Simulation summary

HSE06 predicts that bismuth oxysulphide (Bi2O2S) in Pnnm, #58 has a net magnetization of 0.00 μB/atom. r2SCAN predicts that Ta3CeSe6 in P6_322, #182 (remark: the magnetic order is undecided) has a maximum local magnetic moment of 1.06 μ_B and a μ0M of 0.00 T. r2SCAN gives PtGeO4 in I41md an E_f of -1.22 eV per atom. Boltzmann transport at a constant relaxation time (r2SCAN's bands fitted to HSE06's, with spin-orbit coupling) predicts that Al2Si7As2 in R3m, #160 has a CRTA Seebeck coefficient α at an n-type carrier density of 10²⁰ cm⁻³ and 300 K of -114 μV K⁻¹, a transport effective mass of holes for p = 10²⁰ cm⁻³ at 300 K of 1.63 m₀, a CRTA Seebeck coefficient α at a p-type carrier density of 10²⁰ cm⁻³ and 300 K of 132 μV K⁻¹, an n-type power factor anisotropy at 300 K (best-axis peak over worst-axis value at the same doping) of 36.0, a p-type power factor anisotropy at 300 K (best-axis peak over worst-axis value at the same doping) of 19.6 and a complexity factor Nv*K* at an electron doping level of 10²⁰ cm⁻³ and T = 300 K of 3.9. r2SCAN gives Mo2NbTaC2N2 in Pmm2, #25 a shear modulus G of 247 GPa and a Young's modulus E of 601 GPa. PBEsol, with the gap widened to HSE06's predicts that Al2InSb3 in P-4m2, #115 (carriers: holes) has an ion-clamped dielectric constant (Eg increased to the HSE06 value) of 11.7 and a static dielectric constant with the band gap corrected to the HSE06 value of 13.3. HSE06 predicts that NbTaNa2O4 in P-6m2, #187 has an E_f of -2.29 eV per atom. In experiments on Hg4Na (phase not stated), the formation enthalpy is -22.2 kcal/mol. r2SCAN predicts that Hg4Na in I4/m, #87 has an E_f of -0.18 eV per atom.